First-principles data

- adsorbate-free GaP(110), etch step (*P)2(*PH)GaBr → the surface without it + GaBr(g) (GaBr leaving; once the site has reacted with 1 HBr), 1.25 nm² cell: r²SCAN+rVV10 (remark: not checked against measurements; a spin crossing wasn't calculated; a structure isn't fully relaxed; it's only for a move to another site; its electronic state is in doubt; the saddle may be that of another motion) activation energy Ea 3.13 eV, energy barrier of the back reaction from the adsorbed products 1.12 eV
- free-standing (010) slab of nonpolar orthorhombic (Pbcn) ZrO₂ with 6 cation layers, indexed on a 5.0 × 5.6 × 5.2 Å cell, with 1 H2O taken up on each face per 26 Å² cell: one-shot HSE06 on r²SCAN+rVV10 orbitals and geometries (remark: not checked against measurements) total energy of the corresponding bulk phase relative to the bulk m-phase (P21/c) 108.6 meV per cation
- amorphous In-Ga-Zn-O (In:Ga:Zn = 1:3:2), O atom (bonded to 3 Ga; 2.90 Å from the defect) at an O vacancy (charge 0; the missing O was bonded to 1 In and 2 Ga; nearest metals Ga at 1.8 Å, In at 1.8 Å, Ga at 2.8 Å, Ga at 3.3 Å and Zn at 3.3 Å): DFT (r2SCAN) (remark: not checked against measurements; a learned potential made the glass; with the core hole its sign may differ) initial-state contribution to the O 1s binding energy shift from the average over O atoms in the defect-free film -0.39 eV, defect-induced initial-state shift in the O 1s binding energy of the same atom -0.34 eV
- single Ta adatom on monolayer h-BN under 1.5% of biaxial tension: rev-vdW-DF2 (remark: the same calculation in r2SCAN+rVV10 missed its lab check on metal adatoms; functionals disagree on its spin) adatom adsorption energy E_ads (gas-phase atom as zero, negative if bound) -0.793 eV
- amorphous Ga-Zn oxide (Ga:Zn = 1:2), O atom (of a hydroxyl; neighbours Zn at 2.01 Å (which has 4 O), Zn at 2.04 Å (4 O), Zn at 2.05 Å (4 O); H at 0.969 Å; 0.97 Å from the defect) at interstitial H (charge +1; as a hydroxyl; nearest metals Zn at 2.4 Å, Zn at 2.5 Å, Zn at 2.6 Å, Zn at 3.2 Å and Zn at 3.2 Å): HSE06 on r²SCAN geometries (remark: such values missed their lab check; a learned potential made the glass) nuclear quadrupole coupling constant C_Q of ¹⁷O -6.28 MHz, asymmetry ηQ of the quadrupole coupling tensor 0.47
- ZnInGaO4 [R3m], Ag on Ga's site, ordered model, neutral: DFT (r2SCAN) off-center displacement of Ag 0.02 Å
- Zr(NMe2)4 adsorbed on fluorinated rutile SnO2(110), with 4.7 terminal F and 4.7 bridging F per nm², coverage 0.78 per nm², intact: r²SCAN+rVV10 (remark: a lower structure may have been missed; at best metastable, as a reacted form is lower in r2SCAN+rVV10) net QTAIM charge of the adsorbate 1.75 e, ΔE_vac on adsorption -4.24 eV, unsigned net spin moment of the adsorbate by Hirshfeld population analysis 1.99 Bohr magnetons
- (0001) surface of β-Si₃N₄ bearing 6.0 NH₂ and 6.0 NH per square nanometer, band of the rock of CH2 bonded to C and N (mixed with the rock of CH3 bonded to C; the lower in wavenumber of 2 such; one mode per cell) at the reacting site before the step N-Hf(NH2)(NEtMe)2* + NH3 → N-Hf(NH2)2(NEtMe)* + HNEtMe (earlier: Hf(NEtMe)4 binds at N-H and loses NEtMe as HNEtMe, then NH3 replaces the grafted group's NEtMe with NH2, releasing HNEtMe), 1.5 nm² cell: DFT-PBEsol (remark: not checked against measurements; rough, from few k-points) infrared intensity per cell, sum of the two in-plane polarizations 0.4 km/mol
- amorphous Ga-Zn oxide (Ga:Zn = 2:1), Ga atom (bonded to 4 O; 2.27 Å from the defect) at an O vacancy with one H 2.5 Å away (charge -1; as H on metal; the missing O was bonded to 2 Ga and 2 Zn; the metals nearest to the vacant site are Zn at 1.6 Å, Ga at 2.1 Å, Ga at 2.2 Å, Zn at 2.4 Å and Ga at 3.6 Å): DFT (r2SCAN) (remark: such values missed their lab check; a learned potential made the glass; metals trap two of the electrons; the sign means little, as η is near 1) C_Q (e²qQ/h) of ⁷¹Ga 10.8 MHz, asymmetry ηQ of the quadrupole coupling tensor 0.97
- wurtzite beryllia, Ag at an interstitial site: hybrid DFT (HSE06) distance between Ag and its nearest neighbor O in the +3 charge state 1.84 Å, distance between Ag and its nearest neighbor O in the +2 charge state 1.90 Å, distance between Ag and its nearest neighbor O in the +1 charge state 1.98 Å
- the reaction Rh(EtCp)(cod)* + O* → Rh(EtCp)* + cyclo[CH(O)CH2CH2CHCHCH2CH2CH]* on Rh(100), cod: 1,5-cyclooctadiene: harmonic transition-state theory on optB88-vdW//rev-vdW-DF2 (remark: the same calculation in rev-vdW-DF2 missed its lab check on barriers; an adsorbed state has a lower form, perhaps behind a barrier; only an estimate, as no saddle converged) log10(kf/s⁻¹) at 200 °C, per site at unit coverages -22.3, log10(kf/s⁻¹) at 300 °C, per site at unit coverages -16.0, log10(kf/s⁻¹) at 400 °C, per site at unit coverages -11.7
- initially clean Al(111) with 21.8 F atoms added per nm², recoil ejection of AlF from the surface, kick along the outward normal to the group AlF as a whole with ligands that it shared with its neighbours, which has 3 Al-Al, 5 Al-F and 1 F-Al bonds to the surface and whose Al lies 1.01 Å below the highest atom, 0.83 nm² cell at 0 K, one trajectory after a recoil of 12.74 eV, the departing fragment being the kicked atoms with any ligands that hung on them, less any that have broken away: r²SCAN molecular dynamics vertical rise of the escaping fragment at 7.55 fs 0.53 Å, vertical rise of the escaping fragment at 16.08 fs 1.05 Å, vertical rise of the escaping fragment at 25.89 fs 1.55 Å, vertical rise of the escaping fragment at 37.77 fs 2.06 Å, vertical rise of the escaping fragment at 51.24 fs 2.52 Å, vertical rise of the escaping fragment at 67.04 fs 3.02 Å
- tetragonal SrTiO3 [I4/mcm], Hg on Ti's site, charge -1, spin 1/2, about C1 symmetry, nucleus: Ti with 6 O at 1.86 to 2.03 Å, 3.95 Å from the atom with the most spin: PBEsol on HSE06 geometries (remark: this charge is never the stable one; some of the distortion may be the host's own) ⁴⁷Ti isotropic hyperfine coupling constant -6.98 MHz, dipolar hyperfine constant T for ⁴⁷Ti (A∥ = a_iso + 2T) -1.65 MHz, ⁴⁷Ti quadrupolar coupling constant -16.3 MHz, spin-up minus spin-down electron count in the atom's Voronoi cell 0.015 electrons
- a bilayer of GaSe-type Ga2SSe (Se-Ga-Ga-S from the bottom) on ZrS2 in AbC CaaC stacking, sites lettered from the bottom, anions in capitals, strained to a common lattice: optB86b-vdW (remark: not checked against measurements) electrostatic potential of the top vacuum region relative to the bottom one -76.6 mV
- Ge-Ge bond-breaking attack of HF₂⁻(aq) on the Ge(GeH₃)(OH)F-GeH₃ cluster model of germanium, 3 further explicit waters, etchant at 1 mol/L, associative path: ωB97M-V/SMD//B3LYP-D4 (remark: this method missed its lab check) Gibbs free energy of association of the separated reactants into the reactant complex at 25 °C 16.8 kJ/mol, G(first intermediate, adduct) − G(separated reactants) at 25 °C 19.8 kJ/mol, relative Gibbs energy ΔG of INT2 (bond cleaved, incoming group bound to the central atom, 25 °C, separated reactants as zero) 114.4 kJ/mol, Gibbs free energy of TS3 (H transfer) relative to the separated reactants at 25 °C 124.6 kJ/mol, relative free energy of the product complex (PC) at 25 °C, with the sum of the isolated reactants set to zero -10.2 kJ/mol
- dimerized Si(100) (2×1) fully covered by OH/H pairs, one per dimer, with the OH groups in line along one side of the row, adsorbed product of the step O-H* + Sn(NMe2)4 → O-Sn(NMe2)3* + HNMe2, coverage 0.85 per nm²: r²SCAN on r²SCAN+rVV10 geometries (remark: the surface is metastable, as it has a lower form; the product may have lower forms) adsorbate-induced vacuum level shift relative to the adsorbate-free surface -0.67 eV